crystal & system & theory & remark & result \\
\hline
vacant O site in amorphous In–Ga–Sn oxide (In:Ga:Sn = 4:1:1) & O site with 2 In + 1 Sn neighbours, averaged over 3 sites & HSE06 & a learned potential made the glass; probably too shallow; leaves out levels buried in the valence band; some of its traps are shallow in r2SCAN, and may ionise in a larger cell & E$_{d}$ − E$_{C}$ (filled KS defect level), q = 0 -1.09 eV \\
hydrogen interstitial defect in a-In-Sn-O, In/Sn = 9/1 & site mean & r2SCAN & a learned potential made the glass; not checked against measurements; leaves out levels buried in the valence band, so may be too shallow; some of its traps are shallow in r2SCAN, and may ionise in a larger cell & filled defect level E$_{d}$ − E$_{CBM}$ (Kohn-Sham), charge -1, as a hydroxyl beside two trapped electrons 0.03 eV \\
V_O containing one H in amorphous In_3Al_1Zn_2O_x & site mean & HSE06 & a learned potential made the glass; not checked against measurements; leaves out levels buried in the valence band, so may be too shallow; some of its traps are shallow in r2SCAN, and may ionise in a larger cell & E$_{d}$ − E$_{C}$ (filled KS defect level), q = -1 -0.77 eV \\
V_O defect in amorphous Ga-Sn oxide, Ga/Sn = 1/1 & site mean & HISS & a learned potential made the glass; leaves out levels buried in the valence band, so may be too shallow; some of its traps are shallow in r2SCAN, and may ionise in a larger cell & E$_{d}$ − E$_{C}$ (filled KS defect level), q = 0 -2.30 eV \\
V_O defect in amorphous In-La oxide, In/La = 5/1 & site mean & r2SCAN & a learned potential made the glass; probably too shallow; leaves out levels buried in the valence band, so may be too shallow; some of its traps are shallow in r2SCAN, and may ionise in a larger cell & E$_{d}$ − E$_{C}$ (filled KS defect level), q = 0 -0.56 eV \\
V_O defect in amorphous In-Ti oxide, In/Ti = 5/1 & 6-site average, local environment of the O site: 3 In & HSE06 & a learned potential made the glass; probably too shallow; leaves out levels buried in the valence band; some of its traps are shallow in r2SCAN, and may ionise in a larger cell & E$_{d}$ − E$_{C}$ (filled KS defect level), q = 0 -1.41 eV \\